At the RPBE//rev-vdW-DF2 level, the reaction H2* → 2 H* on Si-terminated tetragonal MoSi2(112) precovered with 14.5 O per nm² (1.24 nm² cell) (remark: the layer has a lower arrangement that the search missed; the surface itself rearranges; may include a further rebuilding of the surface) shows a saddle-point energy with respect to the gaseous reactant of 1.41 eV. At the HSE06 level, Cu on Si's site in diamond cubic Si (Fd-3m) (charge 0, spin 1/2, about Cs symmetry, nucleus: Si with 4 Si at 2.35 to 2.36 Å, 3.86 Å from the atom with the most spin, mean of 2 alike) (remark: not the lowest state that a search found; not HSE06's ground state; may be spin-contaminated; sensitive to the k-mesh) shows an atomic spin population (Voronoi partitioning) of 0.030 electrons, a net s-electron spin within the atom's projector augmented-wave sphere of 0.002 electrons, a p-orbital spin population in the atom's PAW sphere of 0.013 electrons and a d-projected spin magnetization within the atom's PAW sphere of 0.001 electrons.